## Ca2Sn3O8 [C2/m], temperature: 300, grain: 20, mass of: Sn, mass: 47.9
Boltzmann equation in PET-MAD, on a structure that the potential relaxed and DFT didn't, with Sn's mass set to 47.9 results
relative coherence contribution to the lattice thermal conductivity at 300 K (BTE, machine-learned potential, mass of one element modified): 3.27 %
4ph share of the total scattering rate of heat-carrying phonons at 300 K (phonon BTE with an ML potential, mass substitution on one element): 3.4 %
phonon MFP at 50% κL accumulation at 300 K from the MLIP-based BTE with the atomic mass of one element modified: 50.8 nm
a-axis lattice thermal conductivity at 300 K (BTE, machine-learned potential, atomic mass of one element modified): 8.16 W/m·K
lattice thermal conductivity along the b axis at 300 K from the Boltzmann transport equation using a machine-learning potential with the atomic mass of one element changed: 12.84 W/m·K
MLIP-based κph parallel to c at 300 K from the Peierls–Boltzmann equation, with one element assigned a different atomic mass: 12.85 W/m·K